Q: What does MACE-MPA-0 (machine-learned potential) give for Au₃Ta in Fm3̄m?
A: The volume is 17.6 Å³/atom.

Q: What does HSE06 give for HfMg₂GeO₆ in R3 (+3.6% uniaxial strain parallel to [0001])?
A: The mean transverse strain is -0.588 %.

Q: What does r²SCAN give for Al₆PtCoNb₄ in P3̄m1 (-1.6% equibiaxial strain in (0001))?
A: The lattice constant a is 5.073 Å, the lattice constant c is 7.967 Å, the density is 7.364 g/cm³, the mean distance to the nearest neighbour is 2.579 Å, the shortest distance from Al to its first shell of neighbours is 2.423 Å and the longest distance from Al to its first shell of neighbours is 2.996 Å.

Q: What does PET-OMat-S (machine-learned potential) give for In₂ScB₂N₅ in R3m (remark: without LO-TO splitting)?
A: The highest zone-center phonon is 1147 cm-1.